Relaxed structures from a DFT study of Sn(NMe2)4 adsorbed on bare rutile TiO2(110)

They can include metastable forms and reference structures, such as a clean host or a free molecule. Learned potentials proposed many of the starting structures, and made any amorphous part.

A slab (C8H36N4O78SnTi36), relaxed in r2SCAN+rVV10 with the first 54 atoms held:
163
Lattice="10.9719 0 0 3.3121 10.4601 0 0 0 34" pbc="T T F"
H 0.693 0.504 5
H 3.074 2.247 5
H 5.455 3.991 5
H 7.835 5.734 5
H 10.216 7.477 5
H 12.597 9.221 5
H 6.201 1.511 5.433
O 2.484 1.582 5.391
O 4.865 3.325 5.391
H 8.581 3.255 5.433
H 10.962 4.998 5.433
O 7.245 5.068 5.391
H 2.371 6.741 5.433
O 9.626 6.812 5.391
H 4.751 8.485 5.433
O 12.007 8.555 5.391
H 7.132 10.228 5.433
O 3.415 10.299 5.391
O 6.676 0.872 6.001
O 9.057 2.615 6.001
O 11.438 4.358 6.001
O 2.846 6.102 6.001
O 5.227 7.845 6.001
O 7.608 9.588 6.001
Ti 0 0 7.27
Ti 5.486 0 7.27
O 9.032 0.152 7.27
O 4.321 1.591 7.27
Ti 2.381 1.743 7.27
Ti 7.867 1.743 7.27
O 11.413 1.895 7.27
O 6.701 3.335 7.27
Ti 4.761 3.487 7.27
Ti 10.247 3.487 7.27
O 2.821 3.639 7.27
O 9.082 5.078 7.27
Ti 1.656 5.23 7.27
Ti 7.142 5.23 7.27
O 5.202 5.382 7.27
O 11.463 6.821 7.27
Ti 4.037 6.973 7.27
Ti 9.523 6.973 7.27
O 7.583 7.125 7.27
O 2.871 8.565 7.27
Ti 6.417 8.717 7.27
Ti 11.903 8.717 7.27
O 9.963 8.869 7.27
O 5.252 10.308 7.27
O 6.676 0.872 8.538
O 9.057 2.615 8.538
O 11.438 4.358 8.538
O 2.846 6.102 8.538
O 5.227 7.845 8.538
O 7.608 9.588 8.538
O 2.41 1.723 9.291
O 4.815 3.484 9.299
O 7.19 5.227 9.339
O 9.527 6.937 9.339
O 11.906 8.675 9.299
O 3.339 10.437 9.29
Ti 3.635 2.608 10.42
Ti 13.097 9.537 10.419
O 8.644 0.685 10.511
Ti 1.226 0.84 10.451
O 11.033 2.427 10.512
O 2.439 4.177 10.514
Ti 6.048 4.376 10.501
O 4.817 5.927 10.533
Ti 10.682 7.772 10.503
O 9.571 9.41 10.53
Ti 6.704 0.844 10.643
O 4.745 1.029 10.555
Ti 9.089 2.583 10.643
O 7.13 2.763 10.571
Ti 11.47 4.327 10.645
O 9.514 4.502 10.586
Ti 8.37 6.072 10.647
O 11.889 6.247 10.576
O 7.19 7.67 10.552
O 3.29 7.996 10.557
O 5.673 9.744 10.557
Ti 2.874 6.074 10.651
Ti 5.257 7.813 10.656
Ti 7.638 9.557 10.655
O 2.395 1.744 11.823
O 4.752 3.493 11.82
O 11.916 8.735 11.82
O 3.32 10.455 11.822
O 7.154 5.221 11.921
O 9.536 6.978 11.916
O 6.715 0.821 12.505
O 9.119 2.548 12.495
O 11.491 4.289 12.505
O 2.898 6.051 12.512
O 5.261 7.805 12.514
O 7.646 9.55 12.511
Ti 2.414 1.712 13.603
Ti 4.782 3.479 13.596
Ti 11.924 8.69 13.596
Ti 3.344 10.423 13.602
O 4.322 1.614 13.922
Ti 7.908 1.681 13.932
O 6.68 3.3 13.859
Ti 10.306 3.431 13.932
O 9.107 5.072 13.947
Ti 1.707 5.187 13.948
Ti 7.185 5.154 13.878
O 11.508 6.832 13.853
Ti 9.572 6.945 13.884
O 2.865 8.575 13.925
O 5.249 10.324 13.907
O 9.103 0.088 13.975
O 11.473 1.82 13.985
O 2.87 3.562 13.975
O 5.247 5.305 13.999
Ti 4.057 6.957 13.971
Ti 6.444 8.693 13.953
O 10.04 8.821 13.988
Ti 8.816 10.457 13.963
O 7.64 7.056 14.079
O 6.712 0.849 15.045
O 9.047 2.638 15.009
O 11.449 4.353 15.036
O 5.212 7.882 15.036
O 7.587 9.63 15.027
O 2.871 6.07 15.052
N 9.858 6.943 16.232
H 11.704 7.974 16.238
N 7.142 4.883 16.257
H 7.287 2.757 16.394
H 5.64 3.395 16.355
H 5.204 5.678 16.447
H 11.864 6.215 16.367
H 9.634 9.028 16.419
H 6.472 6.881 16.589
H 8.131 8.142 16.6
H 10.741 1.981 16.747
C 6.655 3.567 16.734
C 11.266 7.064 16.668
C 6.201 5.863 16.85
C 9.19 8.122 16.833
Sn 9.028 5.209 17.215
H 9.095 2.004 17.383
H 1.307 4.008 17.36
C 10.12 2.3 17.594
H 6.588 3.557 17.83
H 11.318 7.189 17.757
N 10.224 3.716 17.876
H 6.157 5.747 17.936
H 9.341 8.135 17.915
C 11.589 4.089 18.21
H 10.458 1.757 18.488
H 11.634 5.108 18.599
H 7.305 7.554 18.627
H 11.945 3.423 19.007
N 8.529 5.882 19.082
C 7.732 7.027 19.474
H 9.581 4.311 20.001
H 8.33 7.752 20.05
H 6.901 6.714 20.123
C 9.039 5.215 20.267
H 9.71 5.873 20.84
H 8.212 4.937 20.937

A slab (C8H36N4O78SnTi36), relaxed in r2SCAN+rVV10 with the first 54 atoms held:
163
Lattice="10.9719 0 0 3.3121 10.4601 0 0 0 34" pbc="T T F"
H 0.693 0.504 5
H 3.074 2.247 5
H 5.455 3.991 5
H 7.835 5.734 5
H 10.216 7.477 5
H 12.597 9.221 5
H 6.201 1.511 5.433
O 2.484 1.582 5.391
O 4.865 3.325 5.391
H 8.581 3.255 5.433
H 10.962 4.998 5.433
O 7.245 5.068 5.391
H 2.371 6.741 5.433
O 9.626 6.812 5.391
H 4.751 8.485 5.433
O 12.007 8.555 5.391
H 7.132 10.228 5.433
O 3.415 10.299 5.391
O 6.676 0.872 6.001
O 9.057 2.615 6.001
O 11.438 4.358 6.001
O 2.846 6.102 6.001
O 5.227 7.845 6.001
O 7.608 9.588 6.001
Ti 0 0 7.27
Ti 5.486 0 7.27
O 9.032 0.152 7.27
O 4.321 1.591 7.27
Ti 2.381 1.743 7.27
Ti 7.867 1.743 7.27
O 11.413 1.895 7.27
O 6.701 3.335 7.27
Ti 4.761 3.487 7.27
Ti 10.247 3.487 7.27
O 2.821 3.639 7.27
O 9.082 5.078 7.27
Ti 1.656 5.23 7.27
Ti 7.142 5.23 7.27
O 5.202 5.382 7.27
O 11.463 6.821 7.27
Ti 4.037 6.973 7.27
Ti 9.523 6.973 7.27
O 7.583 7.125 7.27
O 2.871 8.565 7.27
Ti 6.417 8.717 7.27
Ti 11.903 8.717 7.27
O 9.963 8.869 7.27
O 5.252 10.308 7.27
O 6.676 0.872 8.538
O 9.057 2.615 8.538
O 11.438 4.358 8.538
O 2.846 6.102 8.538
O 5.227 7.845 8.538
O 7.608 9.588 8.538
O 2.373 1.71 9.298
O 4.781 3.474 9.288
O 7.164 5.218 9.288
O 9.572 6.982 9.297
O 11.947 8.722 9.344
O 3.308 10.432 9.344
Ti 3.572 2.566 10.414
Ti 5.977 4.341 10.45
Ti 8.397 6.097 10.414
Ti 1.155 0.801 10.502
O 4.736 1.029 10.54
O 11.017 2.44 10.548
O 7.117 2.778 10.544
O 2.43 4.179 10.528
O 9.504 4.519 10.541
O 4.816 5.92 10.53
O 7.197 7.668 10.526
Ti 10.807 7.872 10.503
O 9.574 9.418 10.546
O 8.636 0.703 10.562
Ti 11.468 4.334 10.646
O 11.888 6.256 10.561
O 3.297 7.994 10.575
Ti 7.633 9.56 10.64
O 5.673 9.739 10.56
Ti 6.698 0.856 10.652
Ti 9.08 2.595 10.652
Ti 2.867 6.086 10.652
Ti 5.248 7.826 10.652
Ti 13.12 9.571 10.66
O 2.403 1.747 11.815
O 4.77 3.478 11.817
O 7.161 5.229 11.817
O 9.527 6.962 11.815
O 11.92 8.711 11.932
O 3.327 10.451 11.933
O 6.693 0.865 12.507
O 9.07 2.603 12.508
O 11.459 4.341 12.508
O 2.874 6.081 12.51
O 5.25 7.818 12.508
O 7.629 9.571 12.504
Ti 2.393 1.731 13.587
Ti 4.778 3.477 13.596
Ti 7.161 5.218 13.596
Ti 9.545 6.967 13.587
Ti 0.043 -0.001 13.901
Ti 5.477 0.01 13.946
O 4.304 1.622 13.932
O 11.471 1.875 13.925
O 6.685 3.368 13.922
O 2.869 3.58 13.946
O 9.071 5.112 13.933
O 5.256 5.324 13.936
O 11.44 6.818 13.92
O 7.637 7.07 13.944
Ti 6.463 8.684 13.947
Ti 11.899 8.695 13.901
O 9.975 8.818 13.92
O 5.278 10.337 13.913
Ti 7.875 1.748 13.953
Ti 10.253 3.505 13.952
Ti 1.687 5.191 13.954
Ti 4.066 6.944 13.954
O 9.074 0.112 14.075
O 2.866 8.581 14.067
O 6.657 0.908 15.029
O 9.034 2.656 15.03
O 11.453 4.349 15.046
O 2.902 6.041 15.033
O 5.279 7.79 15.031
O 7.625 9.579 15.041
N 0.323 0.198 16.281
H 0.938 2.22 16.323
H 11.01 6.477 16.323
N 11.622 8.501 16.282
H 2.421 0.42 16.385
H 9.523 8.285 16.387
H 5.192 9.209 16.46
H 10.069 9.955 16.458
H 10.181 2.002 16.566
H 12.735 6.698 16.581
C 11.156 1.587 16.795
C 11.758 7.114 16.801
C 10.297 8.949 16.784
C 4.961 10.215 16.783
H 7.523 1.207 17.209
H 4.451 7.515 17.236
Sn 13.115 9.581 17.352
H 11.33 1.615 17.876
H 11.574 7.088 17.88
H 10.258 8.897 17.877
H 5 10.27 17.877
H 8.479 2.407 18.076
H 3.474 6.304 18.063
C 7.968 1.437 18.175
C 3.982 7.272 18.188
N 8.874 0.393 18.626
N 3.069 8.312 18.631
H 7.155 1.565 18.902
H 4.778 7.134 18.932
H 10.056 1.794 19.706
H 12.86 6.898 19.694
C 9.589 0.804 19.822
C 13.313 7.894 19.817
H 10.372 0.091 20.084
H 12.518 8.597 20.069
H 8.895 0.872 20.671
H 3.024 7.833 20.675

A slab (C8H36N4O78SnTi36), relaxed in r2SCAN+rVV10 with the first 54 atoms held:
163
Lattice="10.9719 0 0 3.3121 10.4601 0 0 0 34" pbc="T T F"
H 0.693 0.504 5
H 3.074 2.247 5
H 5.455 3.991 5
H 7.835 5.734 5
H 10.216 7.477 5
H 12.597 9.221 5
H 6.201 1.511 5.433
O 2.484 1.582 5.391
O 4.865 3.325 5.391
H 8.581 3.255 5.433
H 10.962 4.998 5.433
O 7.245 5.068 5.391
H 2.371 6.741 5.433
O 9.626 6.812 5.391
H 4.751 8.485 5.433
O 12.007 8.555 5.391
H 7.132 10.228 5.433
O 3.415 10.299 5.391
O 6.676 0.872 6.001
O 9.057 2.615 6.001
O 11.438 4.358 6.001
O 2.846 6.102 6.001
O 5.227 7.845 6.001
O 7.608 9.588 6.001
Ti 0 0 7.27
Ti 5.486 0 7.27
O 9.032 0.152 7.27
O 4.321 1.591 7.27
Ti 2.381 1.743 7.27
Ti 7.867 1.743 7.27
O 11.413 1.895 7.27
O 6.701 3.335 7.27
Ti 4.761 3.487 7.27
Ti 10.247 3.487 7.27
O 2.821 3.639 7.27
O 9.082 5.078 7.27
Ti 1.656 5.23 7.27
Ti 7.142 5.23 7.27
O 5.202 5.382 7.27
O 11.463 6.821 7.27
Ti 4.037 6.973 7.27
Ti 9.523 6.973 7.27
O 7.583 7.125 7.27
O 2.871 8.565 7.27
Ti 6.417 8.717 7.27
Ti 11.903 8.717 7.27
O 9.963 8.869 7.27
O 5.252 10.308 7.27
O 6.676 0.872 8.538
O 9.057 2.615 8.538
O 11.438 4.358 8.538
O 2.846 6.102 8.538
O 5.227 7.845 8.538
O 7.608 9.588 8.538
O 0.042 0 9.293
O 2.4 1.732 9.319
O 4.764 3.463 9.3
O 7.174 5.221 9.288
O 9.546 6.956 9.304
O 11.912 8.689 9.284
Ti 5.99 4.356 10.382
Ti 13.106 9.552 10.371
O 8.631 0.695 10.52
Ti 1.238 0.88 10.524
Ti 3.573 2.578 10.536
O 7.121 2.763 10.544
O 4.811 5.931 10.531
O 7.182 7.676 10.534
O 9.575 9.426 10.533
Ti 6.706 0.855 10.565
O 4.746 1.024 10.552
O 11.019 2.438 10.553
O 2.433 4.188 10.553
O 9.502 4.497 10.569
Ti 8.42 6.121 10.566
O 11.9 6.252 10.57
Ti 5.25 7.822 10.616
Ti 10.678 7.782 10.569
O 3.302 7.999 10.55
Ti 7.625 9.569 10.649
O 5.674 9.739 10.567
Ti 9.074 2.6 10.668
Ti 11.462 4.341 10.66
Ti 2.865 6.085 10.665
O 4.78 3.478 11.842
O 7.125 5.224 11.811
O 9.534 6.966 11.827
O 11.938 8.727 11.807
O 14.272 10.448 11.813
O 2.402 1.74 11.88
O 6.692 0.86 12.505
O 9.065 2.576 12.53
O 11.463 4.336 12.523
O 2.895 6.086 12.538
O 5.269 7.815 12.528
O 7.649 9.561 12.521
Ti 4.791 3.458 13.622
Ti 7.153 5.221 13.591
Ti 11.938 8.679 13.587
Ti 3.319 10.438 13.585
Ti 2.36 1.736 13.833
O 5.244 10.3 13.849
Ti 8.927 10.454 13.792
O 11.427 1.841 13.921
O 6.702 3.349 13.917
O 9.027 5.063 13.908
O 11.514 6.867 13.907
O 2.873 8.584 13.939
Ti 6.371 8.639 13.89
O 10.034 8.846 13.923
O 9.084 0.096 13.961
O 4.341 1.614 14.027
Ti 7.917 1.73 14.004
Ti 10.24 3.498 13.96
O 2.872 3.594 13.978
Ti 1.657 5.223 13.97
O 5.242 5.315 13.998
Ti 4.029 6.921 14.008
O 7.57 7.063 13.962
Ti 9.531 6.962 14.126
O 6.683 0.824 15.039
O 11.413 4.384 15.049
O 9.081 2.603 15.087
O 2.855 6.076 15.089
O 5.235 7.872 15.06
O 7.628 9.631 15.11
N 9.606 6.899 16.011
N 2.244 1.443 16.11
H 4.571 10.004 16.136
H 11.156 0.983 16.243
H 10.901 8.532 16.266
H 6.48 3.029 16.36
H 4.754 3.468 16.383
H 7.941 5.657 16.354
C 1.145 0.549 16.549
H 2.767 3.47 16.521
Sn 4.051 0.439 16.632
H 1.087 3.063 16.8
H 9.495 4.955 16.832
C 8.918 5.888 16.789
C 10.629 7.597 16.763
C 2.108 2.694 16.899
H 11.533 6.982 16.881
C 5.579 3.069 16.98
H 6.86 7.893 16.987
H 1.126 0.459 17.641
H 7.265 1.103 17.567
N 5.243 1.783 17.561
H 5.752 3.793 17.788
H 8.746 6.245 17.809
H 10.254 7.861 17.76
H 2.324 2.521 17.96
H 5.442 8.233 17.989
C 6.542 8.282 17.953
C 6.402 1.208 18.238
N 7.054 9.62 18.161
H 6.153 0.23 18.654
H 6.926 7.617 18.738
H 6.69 1.868 19.066
C 6.706 10.159 19.461
H 3.778 0.714 19.576
H 5.617 10.179 19.634
H 7.144 9.54 20.256

A slab (C8H36N4O78SnTi36), relaxed in r2SCAN+rVV10 with the first 54 atoms held:
163
Lattice="10.9719 0 0 3.3121 10.4601 0 0 0 34" pbc="T T F"
H 0.693 0.504 5
H 3.074 2.247 5
H 5.455 3.991 5
H 7.835 5.734 5
H 10.216 7.477 5
H 12.597 9.221 5
H 6.201 1.511 5.433
O 2.484 1.582 5.391
O 4.865 3.325 5.391
H 8.581 3.255 5.433
H 10.962 4.998 5.433
O 7.245 5.068 5.391
H 2.371 6.741 5.433
O 9.626 6.812 5.391
H 4.751 8.485 5.433
O 12.007 8.555 5.391
H 7.132 10.228 5.433
O 3.415 10.299 5.391
O 6.676 0.872 6.001
O 9.057 2.615 6.001
O 11.438 4.358 6.001
O 2.846 6.102 6.001
O 5.227 7.845 6.001
O 7.608 9.588 6.001
Ti 0 0 7.27
Ti 5.486 0 7.27
O 9.032 0.152 7.27
O 4.321 1.591 7.27
Ti 2.381 1.743 7.27
Ti 7.867 1.743 7.27
O 11.413 1.895 7.27
O 6.701 3.335 7.27
Ti 4.761 3.487 7.27
Ti 10.247 3.487 7.27
O 2.821 3.639 7.27
O 9.082 5.078 7.27
Ti 1.656 5.23 7.27
Ti 7.142 5.23 7.27
O 5.202 5.382 7.27
O 11.463 6.821 7.27
Ti 4.037 6.973 7.27
Ti 9.523 6.973 7.27
O 7.583 7.125 7.27
O 2.871 8.565 7.27
Ti 6.417 8.717 7.27
Ti 11.903 8.717 7.27
O 9.963 8.869 7.27
O 5.252 10.308 7.27
O 6.676 0.872 8.538
O 9.057 2.615 8.538
O 11.438 4.358 8.538
O 2.846 6.102 8.538
O 5.227 7.845 8.538
O 7.608 9.588 8.538
O 2.419 1.744 9.3
O 4.782 3.475 9.319
O 7.145 5.2 9.293
O 9.563 6.968 9.284
O 11.929 8.701 9.304
O 3.327 10.438 9.289
Ti 1.199 0.844 10.382
Ti 8.38 6.093 10.371
O 8.639 0.708 10.533
O 11.017 2.44 10.531
Ti 3.622 2.615 10.536
Ti 5.947 4.328 10.523
O 7.197 7.678 10.52
O 9.56 9.414 10.533
O 5.681 9.742 10.545
Ti 6.698 0.857 10.65
O 4.744 1.022 10.552
Ti 9.083 2.594 10.614
O 7.127 2.768 10.567
O 2.426 4.182 10.552
O 9.503 4.504 10.55
O 4.814 5.928 10.553
O 11.885 6.24 10.57
Ti 10.801 7.871 10.569
O 3.309 7.996 10.569
Ti 13.063 9.525 10.567
Ti 7.626 9.561 10.565
Ti 11.459 4.341 10.665
Ti 2.866 6.082 10.66
Ti 5.245 7.832 10.668
O 0.024 0.023 11.812
O 2.396 1.731 11.841
O 7.171 5.247 11.813
O 9.516 6.953 11.806
O 11.921 8.713 11.827
O 4.772 3.473 11.88
O 6.702 0.831 12.521
O 9.083 2.572 12.528
O 11.449 4.313 12.538
O 2.871 6.078 12.523
O 5.273 7.833 12.531
O 7.626 9.575 12.505
Ti 2.411 1.714 13.62
Ti 7.174 5.225 13.586
Ti 9.561 6.939 13.586
Ti 3.329 10.456 13.592
Ti 4.788 3.51 13.832
Ti 8.776 10.343 13.794
Ti 7.968 1.772 13.89
O 6.723 3.348 13.852
O 9.075 5.091 13.938
O 5.261 5.359 13.922
O 11.416 6.792 13.903
O 2.913 8.62 13.911
O 9.978 8.803 13.925
O 5.25 10.319 13.919
O 9.109 0.153 13.968
O 4.304 1.586 14.024
O 11.476 1.845 13.997
Ti 10.311 3.486 14.008
O 2.86 3.583 13.977
Ti 1.674 5.234 13.968
Ti 4.04 6.99 13.96
O 7.632 7.067 13.961
Ti 6.425 8.674 14.004
Ti 11.926 8.71 14.131
O 2.841 6.138 15.048
O 7.663 9.574 15.039
O 6.64 0.871 15.11
O 9.04 2.625 15.06
O 11.471 4.35 15.089
O 5.243 7.825 15.086
N 11.957 8.605 16.016
N 5.097 3.53 16.113
H 7.203 3.905 16.14
H 6.15 5.358 16.25
H 9.994 7.902 16.265
H 2.412 1.74 16.386
H 13.691 9.749 16.361
H 5.625 10.422 16.374
H 3.005 3.634 16.517
Sn 5.516 1.505 16.635
C 6.278 4.312 16.554
H 3.894 5.117 16.799
C 10.969 7.846 16.756
C 13.133 8.919 16.803
C 3.942 4.032 16.899
H 11.26 6.79 16.85
H 2.838 8.057 16.87
C 2.547 0.838 16.989
H 8.529 1.046 16.972
N 3.876 0.774 17.566
H 6.369 4.301 17.646
H 7.221 9.101 17.582
H 1.806 0.895 17.798
H 10.847 8.265 17.763
H 12.842 9.219 17.815
C 8.265 1.477 17.937
H 8.654 2.506 17.962
H 4.038 3.774 17.96
N 6.835 1.406 18.156
C 7.386 9.959 18.249
H 8.784 0.909 18.722
H 8.394 9.9 18.661
H 6.673 9.888 19.079
C 6.441 1.901 19.459
H 5.357 1.848 19.582
H 6.758 2.943 19.632
H 6.9 1.292 20.25
